DFT results

| Formula | Case | Theory | Remark | ΔEf (vs. CH4(g), H2O(g), H2(g)) [eV] | ΔE_ads relative to the clean surface (positive = weaker adsorption) [eV] |
|---|---|---|---|---|---|
| CH2OH* on O-precovered Ru(0001), 3.9 O nm⁻² | cell cross-section 1.02 nm^2 | RPBE//rev-vdW-DF2 | the same calculation in rev-vdW-DF2 missed its lab check on clean surfaces | 1.94 | 0.23 |